{"formula": "Bi₂Ca₂Se₅", "sg": "No. 164", "xc": "perturbation theory (r2SCAN)", "electronic contribution to the dielectric constant as entered in AMSET": 9.1}
{"formula": "CdHgTeS", "sg": "No. 160", "xc": "r2SCAN+rVV10", "width of the hyperbolic energy window [eV]": 0.00, "C* value in CIELAB colour space": 2, "lightness L*": 62, "a*": -2, "colour coordinate b*": -1, "solar absorptivity of a planar surface [%]": 72}
{"formula": "AgCd2InS4", "sg": "Pmn21", "xc": "TASK", "calculated E_g,dir^TASK − E_g,fund^TASK [eV]": 0.00}
{"formula": "thorium tritelluride (ThTe₃)", "sg": "No. 11", "xc": "r2SCAN+rVV10", "lattice thermal conductivity along the most conductive direction at room temperature (BTE, r2SCAN) [W/m·K]": 2.83}
{"formula": "WGd₆O₁₂", "sg": "No. 148", "xc": "Meep, on r2SCAN with the gap of HSE06", "extinction ratio of the wire grid at 248 nm [dB]": 6.7, "pass-axis transmittance of the wire grid at 248 nm [%]": 79}
{"formula": "Sb₂TeSe₂", "sg": "No. 12", "xc": "r2SCAN+rVV10", "lattice thermal conductivity along the a axis at room temperature from the Boltzmann transport equation with r2SCAN [W/m·K]": 0.53, "κ_L along b at room temperature (r2SCAN, phonon BTE) [W/m·K]": 1.48, "lattice thermal conductivity along the c axis at room temperature (BTE, r2SCAN) [W/m·K]": 0.84, "Λ at κ_cum/κ_L = 0.5 (r2SCAN phonon BTE, 300 K) [nm]": 16.5, "isotropic average of the lattice thermal conductivity tensor at room temperature without isotopic disorder (phonon Boltzmann equation, r2SCAN meta-GGA) [W/m·K]": 0.94, "4ph scattering rate Γ_4ph normalised by the total rate for heat-carrying modes at room temperature (BTE with r2SCAN force constants) [%]": 8.4}
{"formula": "Heusler GaMnCo₂(110) surface", "xc": "r²SCAN", "γ_surf [J m-2]": 2.1}
{"formula": "PdIr₄La₈", "sg": "No. 140", "xc": "r²SCAN", "mean atomic volume [Å³/atom]": 27}
{"formula": "CdIn2GeN4", "sg": "Pmn21", "case": "temperature: 300, bands: hse06, carriers: holes, doping: 19", "xc": "strained cells' levels (r2SCAN, without spin-orbit coupling)", "hole deformation potential [eV]": 1.5}
{"formula": "L12 Mn3Ir", "sg": "Pm-3m", "xc": "r²SCAN", "shear modulus G [GPa]": 94, "E [GPa]": 231}
{"formula": "Ni₃Pr₄C₅", "sg": "No. 12", "xc": "r2SCAN, for the best-conducting or the mean polarisation", "remark": "above a zero of ε1 at 3.28 eV that is too damped to count", "lowest plasmon energy (best-conducting or mean polarization) [eV]": 13.85}
{"formula": "NiY₂BaO₅", "sg": "No. 71", "xc": "r2SCAN, with a whole hole", "absorption cross-section at the first O K-edge peak with a full core hole [Mb]": 1.195, "energy of the first absorption maximum at the oxygen K edge in the full-core-hole (FCH) approximation [eV]": 534.99, "O K-edge E_0 (first inflection, FCH) [eV]": 530.4, "position of the oxygen K-edge absorption maximum in the full core-hole (FCH) approximation [eV]": 535.0}
{"formula": "MnMg₄Se₅", "sg": "No. 82", "xc": "r2SCAN+rVV10, for one domain at 0 K", "magnitude of the longitudinal piezoelectric coefficient d_33 along c [pC/N]": 0.0}
{"formula": "GaMgLa", "sg": "No. 189", "xc": "GGA-PBEsol", "ΔH_f [eV atom⁻¹]": -0.5}
{"formula": "Fe₃Se₄S₂", "sg": "No. 6", "xc": "HSE", "calculated smallest valence-to-conduction band separation at the same k-point [eV]": 1.53}
{"formula": "Rb2VO3", "sg": "Cmce", "xc": "r2SCAN+U", "mass density [g/cm^3]": 3.84, "E_hull (compound itself excluded from the hull) [meV per atom]": 53}
{"formula": "naldrettite (Pd₂Sb)", "xc": "r²SCAN", "mean atomic volume [Å³/atom]": 18}
{"formula": "actinium nitride (AcN)", "sg": "No. 186", "xc": "HISS", "band gap calculated with HISS [eV]": 1.25, "offset of the lowest direct gap above the band gap calculated with HISS [eV]": 0.71}
{"formula": "GaSc₃O", "sg": "No. 221", "xc": "phonons alone in r2SCAN, at 300 K", "electron MFP at room temperature (r²SCAN, incl. SOC correction if any) [nm]": 4.6, "electron-phonon resistivity ρ_e-ph at room temperature [μΩ cm]": 32.50}
{"formula": "Mg2ZrSn", "sg": "P4/mmm", "xc": "r²SCAN", "mean atomic volume [Å³/atom]": 21}
{"formula": "Al₂MgGeN₄", "sg": "No. 121", "xc": "GIPAW in r2SCAN-L, on the structure from r2SCAN", "²⁵Mg isotropic chemical shift δ_iso [ppm]": 80.5}
{"formula": "SrMg3SiN4", "sg": "I41/a", "measured": "optical gap 3.9 eV (tetragonal, UCr4C4-type)", "xc": "HSE", "calculated band gap [eV]": 3.8}
{"formula": "chalcopyrite lithium gallium selenide", "xc": "r2SCAN+rVV10", "magnetization M [μ_B/atom]": 0.0}
{"formula": "Cd₂Mg₂Te₃Se", "sg": "No. 8", "xc": "r2SCAN+rVV10", "magnetization M [μ_B/atom]": 0.0}
{"formula": "Sr₅P₈", "sg": "No. 12", "xc": "perturbation theory (r2SCAN)", "electronic contribution to the dielectric constant as entered in AMSET": 7.8}
{"formula": "Ni₂CaGe₂(105) surface", "sg": "No. 139", "case": "without spin polarization", "xc": "GGA-PBEsol", "electron work function [eV]": 3.7}
{"formula": "AlGaSb₂", "sg": "No. 160", "xc": "HSE", "ΔH_f [eV atom⁻¹]": -0.3}
{"formula": "Ir₃Fe₅", "sg": "No. 65", "xc": "r²SCAN", "bulk modulus K [GPa]": 236}
{"formula": "Hg₃Ca₅", "sg": "No. 140", "measured": "formation enthalpy -360 kJ/mol (298 K, Knudsen effusion mass spectrometry)", "xc": "r²SCAN", "ΔH_f [eV atom⁻¹]": -0.5}
{"formula": "inverse trirutile WCr₂O₆", "xc": "Boltzmann equation in r2SCAN+U", "off-diagonal share of the phonon thermal conductivity at room temperature in an r2SCAN+U BTE calculation [%]": 1.00, "average phonon linewidth-to-frequency ratio at room temperature from the Boltzmann transport equation with r2SCAN+U [%]": 0.80}
{"formula": "Be₂Nb(101̄0) surface", "sg": "No. 194", "xc": "r2SCAN+rVV10", "γ_surf [J m-2]": 2.7}
{"formula": "Rh₄FeSi₂", "sg": "No. 166", "xc": "r²SCAN", "mean interband contribution to Im ε between 800 and 2500 nm": 28.8, "mean absorption cross section per unit volume of a small sphere in water at wavelengths from 700 to 1350 nm [μm² per μm³]": 4.6, "mean absorption cross section per unit volume of a small sphere in water at wavelengths from 400 to 700 nm [μm² per μm³]": 13.1}